DFT results

Within HSE06 with spin–orbit coupling, hole carriers in Sc₂Cu₂Ba₃O₅S₂ (I4/mmm, no. 139) is found to have a Seebeck coefficient at 300 K (doping 1e+18 per cm³) of 599 μV/K, a Seebeck coefficient at 300 K (doping 1e+19 per cm³) of 401 μV/K, a Seebeck coefficient at 300 K (doping 1e+20 per cm³) of 204 μV/K and a Seebeck coefficient at 300 K (doping 1e+21 per cm³) of 41 μV/K.